Q: What does GGA-PBEsol give for Na4ZnSb2 (R-3m) (remark: without LO-TO splitting)?
A: The top optical phonon is 285 cm⁻¹.

Task: estimate the PET-OMat-S (machine-learned potential) result for Ga3Al2N5 (R3m).
Answer: mean lattice thermal conductivity at 300 K 108.8 W/(m K), lattice thermal conductivity across the c axis at 300 K 129.0 W/(m K) and mean lattice thermal conductivity at 300 K with a single isotope of each element 118.0 W/(m K)
Measurements on Al0.4Ga0.6N (alloy, P63mc) find a thermal conductivity of 25 W/(m K) (300 K, 0.7 um thick HVPE film on sapphire, 3-omega).

Q: What does DFT-LDA give for AgZn2AlTe4 (I-42m) (under 1.5 GPa pressure)?
A: The lowest optical phonon at the zone centre (negative if imaginary) is 42.00 cm⁻¹.

Q: What does optB88-vdW give for Nb3WSn2 (Amm2) (remark: doubtful: it includes the strain energy of another functional's geometry)?
A: The energy of formation is 0.07 eV per atom.